{"formula": "Ca₂LaSi₆", "sg": "P6/mmm", "xc": "r2SCAN", "400–700 nm absorption cross section per volume of a sphere in water in the small-particle limit [μm²/μm³]": 23, "700–1350 nm absorption cross section per volume of a sphere in water in the small-particle limit [μm²/μm³]": 4.3}
{"formula": "LaTiAsO₂", "sg": "Cmcm", "xc": "r2SCAN", "400–700 nm absorption cross section per volume of a sphere in water in the small-particle limit [μm²/μm³]": 7.8, "700–1350 nm absorption cross section per volume of a sphere in water in the small-particle limit [μm²/μm³]": 3.9}
{"formula": "Pd8Ga2Bi", "sg": "C2/m", "xc": "r2SCAN", "400–700 nm absorption cross section per volume of a sphere in water in the small-particle limit [μm²/μm³]": 20, "700–1350 nm absorption cross section per volume of a sphere in water in the small-particle limit [μm²/μm³]": 5.1}
{"formula": "LaAgGa₂Al₄", "sg": "P4/mmm", "xc": "r2SCAN", "400–700 nm absorption cross section per volume of a sphere in water in the small-particle limit [μm²/μm³]": 11, "700–1350 nm absorption cross section per volume of a sphere in water in the small-particle limit [μm²/μm³]": 4.5}
{"formula": "SrBi₅", "sg": "Cmmm", "xc": "r2SCAN+rVV10", "400–700 nm absorption cross section per volume of a sphere in water in the small-particle limit [μm²/μm³]": 11, "700–1350 nm absorption cross section per volume of a sphere in water in the small-particle limit [μm²/μm³]": 2.8}
{"formula": "Ba2PtAu3Ga4", "sg": "P-4m2", "xc": "r2SCAN", "400–700 nm absorption cross section per volume of a sphere in water in the small-particle limit [μm²/μm³]": 24, "700–1350 nm absorption cross section per volume of a sphere in water in the small-particle limit [μm²/μm³]": 4.6}
{"formula": "PdPt₄Se₈", "sg": "R3̄m", "xc": "r2SCAN", "400–700 nm absorption cross section per volume of a sphere in water in the small-particle limit [μm²/μm³]": 17, "700–1350 nm absorption cross section per volume of a sphere in water in the small-particle limit [μm²/μm³]": 6.1}
{"formula": "MgAu₆Zn₈", "sg": "R3̄", "xc": "r2SCAN", "400–700 nm absorption cross section per volume of a sphere in water in the small-particle limit [μm²/μm³]": 18, "700–1350 nm absorption cross section per volume of a sphere in water in the small-particle limit [μm²/μm³]": 4.1}